{"formula": "monoclinic Rb2YScSeS3", "sg": "#6", "xc": "DFT-PBEsol", "ε∞ (isotropic average)": 5.630, "zero-frequency electronic refractive index (directional average)": 2.373}
{"formula": "K3Cu2AgC6", "sg": "C2/m", "xc": "r2SCAN+D4", "ε∞ (isotropic average)": 3.629, "zero-frequency electronic refractive index (directional average)": 1.905}
{"formula": "monoclinic Cs5HF4", "sg": "#12", "xc": "DFT-r2SCAN", "ε∞ (isotropic average)": 2.395, "zero-frequency electronic refractive index (directional average)": 1.548}
{"formula": "tetragonal MgCdZn2S4", "sg": "#82", "xc": "r2SCAN+D3(BJ)", "ε∞ (isotropic average)": 4.974, "zero-frequency electronic refractive index (directional average)": 2.230, "linear birefringence (e-ray index minus o-ray index)": -0.007}